First-principles data

bare Ru(0001) versus amorphous SiO2 with 4.1 F per nm², initial uptake of RuO4 with no inhibitor, precursor partial pressure 10 Pa
functional: transition-state theory on optB88-vdW//r²SCAN+rVV10 (no better than guessing on published processes)
remark: r2SCAN+rVV10 missed its lab check on sticking probabilities; first steps on ideal surfaces, not a film's selectivity; one patch of a glass that a learned potential made; the limits are for a further step that takes 1 s or no time; the slab has a lower form; this approach missed its lab check on selectivity; uptake on Ru(0001) may be too high; uptake on fluorinated SiO2 may be too high
lower limit of log10 of the uptake rate on Ru(0001) over that on fluorinated SiO2 (150 °C): 10.8
lower limit of log10 of the uptake rate on Ru(0001) over that on fluorinated SiO2 (250 °C): 9.6
lower limit of log10 of the uptake rate on Ru(0001) over that on fluorinated SiO2 (350 °C): 8.6
upper limit of log10 of the uptake rate on Ru(0001) over that on fluorinated SiO2 (150 °C): 23.5
upper limit of log10 of the uptake rate on Ru(0001) over that on fluorinated SiO2 (250 °C): 22.2
upper limit of log10 of the uptake rate on Ru(0001) over that on fluorinated SiO2 (350 °C): 21.3